First-principles data

Hf0.5Zr0.5O2 (polar orthorhombic Pca2₁) doped with Fe on 6.25% of the cation sublattice and charge-balanced by vacancies on 1.56% of O sites, stress-free, one quasi-random Hf15Zr15Fe2O63 cell, uniform polarization reversal with oxygen crossing the cation planes, through Pbcm
functional: DFT-r2SCAN
remark: not checked against measurements
polarization switching barrier: 146.4 meV per formula unit
end-point energy difference of the switching path (final minus initial) at fixed dopant arrangement: 4.7 meV per formula unit
Psp (half the switching charge along c): 70.2 μC/cm2

isolated Co atom on free-standing monolayer octahedral (1T) PtSe2 with one Pt site vacant
functional: HSE06+rVV10 on r2SCAN+rVV10 geometries
remark: not checked against measurements; may not be converged; a trap on the path costs more to leave; from below, a trap on the path costs more to leave
penetration barrier from above, relative to the landing site: 0.03 eV
activation energy for passing through the sheet from below, starting from the landing site: 2.53 eV

8-formula-unit BaTiO3 perovskite supercell with 1 Mg substituted for Ba, stress-free, space group P4mm, pseudocubic axes a ≤ b ≤ c, single domain at 0 K and fixed strain
functional: r2SCAN+rVV10 with PBEsol's Born charges and ε∞
remark: this method missed its lab check; the cell is polar, so this may be a frozen ferroelectric's response
average total (electronic + ionic) dielectric constant: 122
total (electronic + ionic) dielectric constant along a: 174
static permittivity εb: 174
static dielectric constant along c: 18.0

[Zr(OH)4(H2O)2](aq), distorted octahedral, singlet
functional: B3LYP-D4/C-PCM with no outer waters
smallest Zr–O bond length to a hydroxido ligand: 2.015 angstrom
largest Zr–O(hydroxido) bond distance: 2.061 angstrom
r_min(Zr–O_water): 2.362 angstrom
longest Zr–O(aqua) distance: 2.386 angstrom

β-Ga2O3 [C2/m], C on O's site next to interstitial H, charge 0, spin 1/2, on the O site with 3 Ga at a mean 1.91 Å, about Cs symmetry, nucleus: O with 3 Ga at 1.84 to 1.94 Å, 3.0 Å from the atom with the most spin, mean of 2 alike
functional: DFT-HSE06
remark: this charge is never the stable one
net p-electron spin within the atom's projector augmented-wave sphere: 0.011 electrons

periclase (MgO), hydrogen interstitial, charge -1, Td symmetry, atom: the defect's H, with 4 Mg and 4 O as neighbours
functional: DFT-r2SCAN
largest eigenvalue of the on-site force-constant matrix (all other atoms held fixed): 10.8 eV/Å²
intermediate principal value of the onsite force-constant tensor Φii (all other atoms clamped): 10.8 eV/Å²
on-site force constant along the softest direction (all other atoms fixed): 10.8 eV/Å²
EZP(H) − EZP(D) in the harmonic approximation: 92 meV

amorphous Ga-Zn oxide (Ga:Zn = 2:1), Zn atom (neighbours O at 1.92, 1.97, 2.01 and 2.45 Å; nearest metal Zn at 2.93 Å; 3.8 Å from the defect) at an O vacancy holding one H (charge 0; as H on metal; the missing O was bonded to 2 Ga and 1 Zn; nearest metals Zn at 1.8 Å, Ga at 1.8 Å, Ga at 2.4 Å, Ga at 3.0 Å and Ga at 3.3 Å)
functional: LAK on r2SCAN geometries
remark: not checked against measurements; a learned potential made the glass; the isotropic part lacks core polarization; this form is never the stable one in HSE06
Fermi contact term a_iso for ⁶⁷Zn: -14.7 MHz
⁶⁷Zn hyperfine tensor eigenvalue closest to zero: -14.1 MHz
principal value of A(⁶⁷Zn) with the second-largest magnitude: -14.8 MHz
largest-magnitude ⁶⁷Zn A-tensor principal component: -15.1 MHz

rhombohedral GaInO4Zn [R3m], lanthanum incorporated on the gallium sublattice, ordered model, neutral, 1e20 defects/cm³
functional: HSE06 (partly with r2SCAN force constants) + T-matrix and Boltzmann transport
remark: the same calculation in r2SCAN missed its lab check; the real, disordered material conducts heat much less well
lattice thermal conductivity perpendicular to the c axis at 300 K: 20.7 W/(m·K)
κL ∥ c at 300 K: 15.9 W/(m·K)

gas-phase reaction GaBr2 → GaBr + Br
functional: ωB97M(2)//PBE0-D3(BJ)
remark: not checked against measurements
bond dissociation enthalpy (BDE) at 298 K: 146.0 kJ mol⁻¹

monoclinic HfO2, complex formed by the fluorine interstitial and the hydrogen interstitial, net spin 1 μB at charge +1 and 0 μB at charge 0
functional: HSE06 + one-dimensional multiphonon theory
remark: the host also self-traps holes; from an extrapolated curve; near or past the s-wave limit, so it only shows fast capture; such values missed their lab check badly, and real capture can be far faster
hole capture cross section by direct multiphonon emission at 300 K for the defect in charge state 0: 5e-15 cm²
hole capture cross section by direct multiphonon emission at 150 K for the defect in charge state 0: 5.3e-15 cm²
hole capture cross section by direct multiphonon emission at 450 K for the defect in charge state 0: 4.7e-15 cm²
hole trapping coefficient at 300 K via direct multiphonon emission, trap charge state 0 prior to capture: 3.3e-08 cm³/s
activation energy of the hole capture cross section near 300 K for charge state 0: 0.00 eV

α-cristobalite SiO2(101) with 4.9 single silanols per nm², etch step (*O)Si(OH)3 + H2O(g) → *OH + Si(OH)4(g) (H2O breaking the last Si-O back bond; once the site has reacted with 2 H2O), 1.63 nm² cell
functional: r2SCAN+rVV10
zero-point contribution to the activation barrier measured from the adsorbed reactant: -0.06 eV
ΔZPE (separated reactants → TS): 0.06 eV
change in zero-point energy upon adsorption, before reaction: 0.13 eV
ZPE correction to the reaction energy (separated reactants → separated products): -0.02 eV

the gas-phase dissociative ionization e⁻ + HfH → Hf⁺ + H + 2 e⁻
functional: ωB97M-V//ωB97X-D3(BJ)
remark: not checked against measurements; includes a large, rough spin-orbit shift; spin-contaminated; an atom's spin-orbit lowering may be too small
0 K thermochemical threshold energy: 9.21 eV

reaction Ir(acac)(CO)2(g) + 19/2 O3(g) → Ir(s) + 3 CO2(g) + 4 CO(g) + 19/2 O2(g) + 7/2 H2O(g), acac: acetylacetonate
functional: optB88-vdW//rev-vdW-DF2
remark: this method missed its lab check, putting depositions too far uphill
E_elec(products) − E_elec(reactants): -28.78 eV
ΔrG at 200 °C, pi = 1 bar for every gas: -35.58 eV
ΔrG at 300 °C, pi = 1 bar for every gas: -36.97 eV
ΔrG at 400 °C, pi = 1 bar for every gas: -38.33 eV

C54 TiSi2 [Fddd], He migration by the interstitial mechanism, path: the lowest for long-range travel
functional: RPBE
remark: a rival form or path lies close; not checked against measurements
activation volume for migration (positive when the barrier increases with pressure): 1.4 Å³
dE_m/dε for in-plane biaxial strain, (001) plane (ε > 0 in tension): -27 meV/%
slope of the hopping barrier versus tensile strain for uniaxial loading along [100]: -30 meV/%

isolated Mo adatom on clean Ta-terminated θ-TaN(0001)
functional: rev-vdW-DF2
remark: the same calculation in r2SCAN+rVV10 missed its lab check on barriers
lowest hopping diffusion barrier: 0.281 eV

amorphous In-Ga-Zn oxide (In:Ga:Zn = 3:1:1), O atom (bonded to 4 In at 2.16 to 2.50 Å), defect-free, quenched sample 4
functional: DFT-r2SCAN
remark: such values missed their lab check; a learned potential made the glass
¹⁷O quadrupolar coupling constant C_Q: 2.45 MHz
ηQ: 0.05

the reaction AlH2(CH3CH(CH3)O)* → AlH2* + CH3CH(CH3)O* on Al-terminated Al3Ti(110)
functional: harmonic transition-state theory on r2SCAN+rVV10//rev-vdW-DF2
remark: the same calculation in rev-vdW-DF2 missed its lab check on barriers
log10 of the forward rate coefficient in s⁻¹ at 200 °C: 7.3
log10 of the forward rate coefficient in s⁻¹ at 300 °C: 8.3
log10 of the forward rate coefficient in s⁻¹ at 400 °C: 8.9
log10 of the backward rate constant in site⁻¹ s⁻¹ at 300 °C and unit coverages: 11.6
log10 of the fraction of gas-phase collisions with the surface that lead to reaction at 300 °C: 0.0

gas-phase ion-pair formation e⁻ + RuMeF → RuMe⁺ + F⁻ + e⁻
functional: B2GP-PLYP-D3(BJ)//ωB97X-D3(BJ)
remark: not checked against measurements; a ground state's spin is unsure
0 K thermochemical threshold energy: 8.61 eV

amorphous mixed oxide of indium, gallium and zinc in the atomic proportions 2:2:1, O atom (bonded to 3 In and 1 Ga at 1.93 to 2.35 Å), defect-free, quenched sample 8
functional: HSE06 on r2SCAN geometries
remark: such values missed their lab check; a learned potential made the glass
¹⁷O quadrupolar coupling constant C_Q: 2.92 MHz

the gas-phase dissociative ionization e⁻ + Si(OMe)(OEt) → Si(OMe)⁺ + OEt + 2 e⁻
functional: r2SCAN-D4//ωB97X-D3(BJ)
remark: not checked against measurements; a structure keeps a stray imaginary mode
0 K thermochemical threshold energy: 10.87 eV

third intermediate in the aqueous cleavage of the Si-N bond of Si(NH2)F2-NHSiH3 (a cluster model of silicon nitride) by F⁻, 3 further explicit waters, etchant at 1 mol/L, associative path; at this point: adduct
functional: ωB97M-V/SMD//B3LYP-D4
WBI(Si–N_leaving): 0.77
charge of the central Si in Knizia's intrinsic atomic orbital scheme: 1.90 e
IAO partial charge of the leaving nitrogen atom: -1.20 e
Wiberg index of the Si–O bond just formed: 0.74

(0001)-oriented β-Si3N4 with surface concentrations of 6.0 × 10¹⁴ NH2/cm² and 6.0 × 10¹⁴ NH/cm², surface N atom (bonded to H and Si, and to Hf of the adsorbate; accepting an H bond from N; 0.1 Å above the adsorbate-free surface's top heavy atom) beside the adsorbed product of the step N-Hf(NMe2)3* + NH3 → N-Hf(NH2)(NMe2)2* + HNMe2 (earlier: Hf(NMe2)4 binds at N-H and loses NMe2 as HNMe2), coverage 0.67 per nm²
functional: PBEsol ΔSCF on r2SCAN+rVV10 geometries
remark: its lab check passed, but had no case like this; the product may have lower forms
BE(N 1s) relative to E_vac of the surface prior to adsorption (single-line experimental calibration): 400.39 eV
binding energy offset of the nitrogen 1s photoemission peak from the substrate's own peak: -0.16 eV

isolated neutral Br–Ru atom pair, lowest electronic state found
functional: scalar-relativistic r2SCAN
splitting between the two lowest-energy electron configurations found (R = 2.2 Å): 0.10 eV

the gas-phase ion-pair formation e⁻ + RuBr4 → RuBr3⁺ + Br⁻ + e⁻
functional: ωB97M-V//ωB97X-D3(BJ)
remark: not checked against measurements; a ground state's spin is unsure
0 K thermochemical threshold energy: 7.95 eV